Calculated properties

Task: estimate the rev-vdW-DF2 result for CH₂CHCCH* on TiSi₂(131) (C54 phase, Si/Ti termination, cell with a < b < c).
Answer: change in zero-point vibrational energy (ZPVE) upon adsorption 0.03 eV, q_Bader(ads) -2.12 e, work function change upon adsorption at one adsorbate per 1.11 nm² -0.05 eV and highest adsorbate normal-mode frequency (harmonic approximation) 3131 cm-1

Q: What does rev-vdW-DF2 give for AlH2(Me-amd) adsorbed on Al/Cu-terminated θ-CuAl2(101) (Me-amd: N,N'-dimethylacetamidinate)?
A: The change in zero-point vibrational energy (ZPVE) upon adsorption is 0.07 eV, the q_Bader(ads) is -0.43 e, the work function change upon adsorption at one adsorbate per 1.41 nm² is -0.70 eV and the highest adsorbate normal-mode frequency (harmonic approximation) is 3070 cm-1.

Task: estimate the rev-vdW-DF2 result for RuF₃ on the mixed aluminum/ruthenium-terminated RuAl (110) surface.
Answer: change in zero-point vibrational energy (ZPVE) upon adsorption 0.06 eV, q_Bader(ads) -1.35 e, work function change upon adsorption at one adsorbate per 1.01 nm² 1.02 eV and highest adsorbate normal-mode frequency (harmonic approximation) 603 cm-1

Task: estimate the rev-vdW-DF2 result for SiClI₃ adsorbed on tetragonal MoSi₂(110) with mixed Mo/Si termination.
Answer: change in zero-point vibrational energy (ZPVE) upon adsorption 0 eV, q_Bader(ads) -0.62 e, work function change upon adsorption at one adsorbate per 1.25 nm² 0.54 eV and highest adsorbate normal-mode frequency (harmonic approximation) 447 cm-1

Task: estimate the rev-vdW-DF2 result for I2 adsorbed on Al-terminated D023-ZrAl3(110) (remark: some starts fell apart, so it may be short-lived).
Answer: change in zero-point vibrational energy (ZPVE) upon adsorption 0.01 eV, q_Bader(ads) -0.92 e, work function change upon adsorption at one adsorbate per 1.47 nm² 1.28 eV and highest adsorbate normal-mode frequency (harmonic approximation) 120 cm-1

Q: What does rev-vdW-DF2 give for HMe-amd adsorbed on Ni/Si-terminated NiSi(010) (axes b < a < c) (HMe-amd: N,N'-dimethylacetamidine)?
A: The change in zero-point vibrational energy (ZPVE) upon adsorption is 0.06 eV, the q_Bader(ads) is -1.21 e, the work function change upon adsorption at one adsorbate per 1.16 nm² is -0.94 eV and the highest adsorbate normal-mode frequency (harmonic approximation) is 3189 cm-1.

Q: What does rev-vdW-DF2 give for a CH₃CHCH₂ surface species on ScSi(010) with Sc and Si in the topmost layer (axis lengths c < a < b)?
A: The change in zero-point vibrational energy (ZPVE) upon adsorption is -0.05 eV, the q_Bader(ads) is -0.97 e, the work function change upon adsorption at one adsorbate per 1.16 nm² is 0.34 eV and the highest adsorbate normal-mode frequency (harmonic approximation) is 3031 cm-1.

Task: estimate the rev-vdW-DF2 result for SiF₂I₂ on the mixed silicon/titanium-terminated Ti₅Si₃ (0001) surface (remark: the program warned about an electronic state; an adsorbate has partly split).
Answer: change in zero-point vibrational energy (ZPVE) upon adsorption -0.02 eV, q_Bader(ads) -1.11 e, work function change upon adsorption at one adsorbate per 1.44 nm² 0.27 eV and highest adsorbate normal-mode frequency (harmonic approximation) 784 cm-1